First-principles data

Compound, System, Theory, Remark, "Overall free-energy barrier ΔG‡ (25 °C, largest climb from the reactants or any earlier minimum) [kJ/mol]", log10 of the Eyring rate constant per bond (s⁻¹) at 25 °C and 1 M preassociated etchant
the aqueous cleavage of the Ta-N bond of TaO(OH)2-NHTaO(OH)2 (a cluster model of the oxidised surface of a nitride of Ta) by HCl, "3 further explicit waters, etchant at 1 mol/L, its parts already together, a path on which the metal first binds the new group", LC-ωPBE-D3(BJ)/SMD//B3LYP-D4, "this method missed its lab check; the metal has fewer neighbors than in many solids, so may react far more easily than its film; the metal may hold too few waters; ωB97M-V's barriers on metals are below measured ones; forms with a further bridge, which can be much lower, were left out", 51.0, 3.9